Computed values

Compound, Symmetry, System, Theory, Hole mass (harmonic mean over directions) [m_e], Energy relative to the unstrained cell [meV/atom], "Mean in-plane stress, positive in tension [GPa]"
HfZrTi2O8, Pmmm, -1% biaxial strain in the (001) plane, r2SCAN, 2.335, 4.400, -6.202